With r2SCAN meta-GGA, we obtain for Li2AgSn2 (I41/amd) a ρλ along the worst axis of 30.9 ×10⁻¹⁶ Ω m². Calculations on C6H3Br3N2 (Pca21, No. 29) with r2SCAN+rVV10 yield a heat of formation of 0.27 eV per atom. Calculations on BiAsSe3 (P21/m, No. 11) with r2SCAN+rVV10 yield a convex hull distance ΔE_hull of 133 meV per atom, an atomization energy per atom of 2.90 eV per atom, a mass per unit volume of 5.61 g cm⁻³ and a SOC-corrected formation energy of -0.100 eV per atom. With r2SCAN+rVV10, we obtain for ZrTe2 (C2/m, No. 12) a reflectivity at 450 nm of 44 %, a reflectivity at 550 nm of 44 %, a reflectivity at 633 nm of 40 % and a reflectivity at 650 nm of 39 %. With r2SCAN meta-GGA, we obtain for Cu3Au2Al (Cmmm, No. 65) a Cu 3d partial density of states at the Fermi level per eV per Cu atom of 0.10, an Au 5d partial density of states at the Fermi level per eV per Au atom of 0.090 and an Al 3p partial density of states at the Fermi level per eV per Al atom of 0.40. With r2SCAN meta-GGA, we obtain for ordered SrPd2Sn1.5Si0.5 (P-4m2, No. 115) a width of the hyperbolic frequency range of 0.00 eV and an average interband ε₂ between 800 and 2500 nm of 39. With r2SCAN meta-GGA, we obtain for Ca4PtAu2 (R-3m, No. 166) a width of the hyperbolic frequency range of 0.00 eV and an average interband ε₂ between 800 and 2500 nm of 47. With r2SCAN meta-GGA, we obtain for Nb4GeC3 (P63/mmc, No. 194) an ε″ (interband, 0.5 eV) of 72, an ε″ (interband, 0.75 eV) of 37, an ε″ (interband, 1 eV) of 27, an ε″ (interband, 1.25 eV) of 42, an ε″ (interband, 1.5 eV) of 46 and an ε″ (interband, 2 eV) of 26.